First-principles data

Task: estimate the PBEsol result for α-Co (P63/mmc, No. 194) (remark: without LO-TO splitting).
Answer: ω_max(Γ) 266 cm-1

Task: estimate the SevenNet-0 (machine-learned potential) result for Sr2TiN2Br2 (I4/mmm) (remark: doubtful: it relaxed to a cell whose proportions differ from the given one's by over 8%; without LO-TO splitting).
Answer: ω_max(Γ) 420 cm-1

Q: What does r2SCAN give for CrH3K (Pm-3m, No. 221) (remark: without LO-TO splitting)?
A: The ω_max(Γ) is 1091 cm-1.

Q: What does Stillinger-Weber (force field) give for Cd4SSeTe2 (Pm, No. 6) (at 4 GPa) (remark: without LO-TO splitting)?
A: The ω_max(Γ) is 361 cm-1.

Q: What does LDA give for Hg3Se2Te (Imm2) (remark: without LO-TO splitting)?
A: The ω_max(Γ) is 182 cm-1.

Task: estimate the PET-OMat-S (machine-learned potential) result for AlCd7 (P4/mmm, No. 123) (remark: without LO-TO splitting).
Answer: ω_max(Γ) 153 cm-1

Task: estimate the MACE-MPA-0 (machine-learned potential) result for W2Al (P42/mnm) (remark: without LO-TO splitting).
Answer: ω_max(Γ) 338 cm-1

Task: estimate the LDA result for Co2Mn (P-3m1, No. 164) (remark: without LO-TO splitting).
Answer: ω_max(Γ) 324 cm-1

Task: estimate the PBEsol result for MoW2 (P-3m1, No. 164) (under biaxial strain of -1.5% in the (0001) plane) (remark: without LO-TO splitting).
Answer: ω_max(Γ) 244 cm-1

Task: estimate the PET-OMAD-S (machine-learned potential) result for BrCs2I5Sn (I4mm, No. 107) (remark: without LO-TO splitting).
Answer: ω_max(Γ) 182 cm-1

Task: estimate the MACE-MPA-0 (machine-learned potential) result for CMo2NTi2 (Cmmm, No. 65) (remark: without LO-TO splitting).
Answer: ω_max(Γ) 585 cm-1

Task: estimate the GFN1-xTB (tight binding) result for rock salt CV (at 3 GPa) (remark: without LO-TO splitting).
Answer: ω_max(Γ) 445 cm-1